Computed values

Crystal; Space group; System; Theory; Result; experiment
Mo2RuAl; Immm; -; r²SCAN; "lattice parameter along the a axis 3.112 angstrom; unit cell dimension b 4.194 angstrom; lattice parameter c 8.905 angstrom; density 9.142 g/cc; mean nearest-neighbor separation 2.612 angstrom"; -
AlBN2; R3m; external pressure of 4.5 GPa; r²SCAN; "lattice parameter along the a axis 2.835 angstrom; lattice parameter c 13.91 angstrom; density 3.387 g/cc; mean nearest-neighbor separation 1.635 angstrom; shortest Al–neighbor distance in the first coordination shell 1.791 angstrom; maximum first-shell bond length around aluminum 1.862 angstrom"; -
CaFe2Si2; Fmmm; -; r²SCAN; "lattice parameter along the a axis 5.443 angstrom; unit cell dimension b 5.447 angstrom; lattice parameter c 10.53 angstrom; density 4.423 g/cc; mean nearest-neighbor separation 2.495 angstrom; average bond length from Fe to its 4 closest atoms 2.371 angstrom"; -
anticotunnite dilithium oxide; -; -; r²SCAN; "lattice parameter along the a axis 5.044 angstrom; unit cell dimension b 3.096 angstrom; lattice parameter c 5.822 angstrom; density 2.183 g/cc; mean nearest-neighbor separation 1.943 angstrom"; Li2O (Fm-3m): density = 2.013 g/cm³ (given as specific gravity)
SrPt2ZnIn; I-4m2; -; r²SCAN; "lattice parameter along the a axis 4.272 angstrom; lattice parameter c 11.72 angstrom; density 10.21 g/cc; mean nearest-neighbor separation 2.786 angstrom"; -
ScMo5; C2/m; -; r²SCAN; "lattice parameter along the a axis 10.16 angstrom; unit cell dimension b 3.178 angstrom; lattice parameter c 6.365 angstrom; density 8.943 g/cc; mean nearest-neighbor separation 2.709 angstrom; β (conventional cell) 108.5 degrees"; -
BaScSiF; P4/nmm; -; HSE06; "lattice parameter along the a axis 4.638 angstrom; lattice parameter c 9.374 angstrom; density 3.777 g/cc; mean nearest-neighbor separation 2.698 angstrom; shortest Ba–neighbor distance in the first coordination shell 2.691 angstrom; maximum first-shell bond length around barium 2.691 angstrom"; -
Ta5Pt; C2/m; +0.75% (100) biaxial strain; r²SCAN; "lattice parameter along the a axis 10.18 angstrom; unit cell dimension b 3.397 angstrom; lattice parameter c 6.449 angstrom; density 17.33 g/cc; mean nearest-neighbor separation 2.825 angstrom; shortest Ta–neighbor distance in the first coordination shell 2.821 angstrom"; -
InAlN2; Pmn2_1; -; r²SCAN; "lattice parameter along the a axis 3.295 angstrom; unit cell dimension b 5.861 angstrom; lattice parameter c 5.281 angstrom; density 5.529 g/cc; mean nearest-neighbor separation 1.945 angstrom; shortest N–neighbor distance in the first coordination shell 1.864 angstrom"; -
Ge2As2Te5; P-3m1; -; r2SCAN+rVV10; "lattice parameter along the a axis 4.113 angstrom; lattice parameter c 16.86 angstrom; density 6.273 g/cc; mean nearest-neighbor separation 2.886 angstrom"; a = 4.084, c = 17.01 Å (trigonal), density = 6.3 g/cm³ (trigonal, X-ray density)
15R-zinc monosulfide; -; -; r²SCAN; "lattice parameter along the a axis 3.807 angstrom; lattice parameter c 46.81 angstrom; density 4.131 g/cc; mean nearest-neighbor separation 2.333 angstrom"; "a = 3.82, c = 46.8 Å (15R, hexagonal axes); ZnS (hexagonal, P63mc): density = 4.09 g/cm³"
KCN (potassium cyanide); Pnma; -; r²SCAN; "lattice parameter along the a axis 10.62 angstrom; unit cell dimension b 5.061 angstrom; lattice parameter c 8.793 angstrom; density 0.915 g/cc; mean nearest-neighbor separation 1.713 angstrom; average bond length from K to its 4 closest atoms 2.839 angstrom"; KCN (cubic, Fm-3m): density = 1.52 g/cm³ (298 K)